Simulation summary

| Compound | Space group | System | Theory | Result |
|---|---|---|---|---|
| barium cobalt niobium oxide (Ba₈CoNb₇O₂₈) | Cm | - | r2SCAN | shear modulus G 12 GPa; elastic modulus 34 GPa |
| RaPd2P4 | I4/mmm | (211) surface | RPBE | energy of hydrogen adsorption with the revised Perdew–Burke–Ernzerhof (RPBE) functional 0.23 eV |